DFT results

At the B3LYP level, Ga4InAgTeS3Se4 in Cm, #8 (remark: doubtful: it includes the strain energy of another functional's geometry) shows a mixing enthalpy with respect to P-42m AgInGa4S4Se4 and P-42m AgInGa4Te4Se4 of -0.452 meV/atom.